In3Al2As4Sb (Imm2), (010) surface, 8.5 Å film
functional: GGA-PBEsol
VBM depth below vacuum: 4.75 eV

monoclinic Sc2In3Ga3N8 (Cm), neutral scandium vacancy (V_Sc) (site 2 of 2), relative to the pure elements, supercell of 32 atoms
functional: optB88-vdW
remark: doubtful: it includes the strain energy of another functional's geometry
energy of formation: 9.43 eV

rhombohedral Ti3VCN3 (11-20) (R3m), 5.9 Å thin film
functional: r2SCAN+D3(BJ)
workfunction: 3.50 eV

La2NiGa6 (Fm-3m), (111) surface, 10.2 Å film
functional: PET-OMat-S (machine-learned potential)
E_surf: 0.91 J/m^2

monoclinic CoPd2 (100) (C2/m), 4.8 Å thin film
functional: GGA-PBEsol
net magnetization: 0.91 Bohr magnetons per atom

tetragonal Y2TeSe (P4mm), neutral antisite selenium on the tellurium sublattice (Se_Te), relative to the pure elements, supercell of 32 atoms
functional: HSE
remark: doubtful: it includes the strain energy of another functional's geometry
energy of formation: -0.87 eV

Y2RhSi3 (P63/mmc)
functional: r²SCAN
average DOS within approximately ±0.4 eV of the Fermi level: 0.294 states/eV per atom

orthorhombic Ba2Sr3Pd (100) (Immm), 6.6 Å thin film
functional: r²SCAN
workfunction: 2.46 eV